## monoclinic HfO₂, complex formed by a carbon dopant on an oxygen site and a scandium dopant on a hafnium site, charge +2, spin 1/2, on the O site with 3 Hf at a mean 2.08 Å, about C1 symmetry, nucleus: O with 1 C at 1.42 Å and 3 Hf at 2.20 to 2.56 Å, 1.42 Å from the atom with the most spin
PBEsol on HSE06 geometries results
¹⁷O isotropic hyperfine coupling constant: -3.40 MHz
¹⁷O dipolar hyperfine coupling T (A∥ = a_iso + 2T): -13.4 MHz
¹⁷O quadrupolar coupling constant CQ: -7.22 MHz
∫(ρ↑ − ρ↓) dV over the atom's Voronoi cell: 0.089 electrons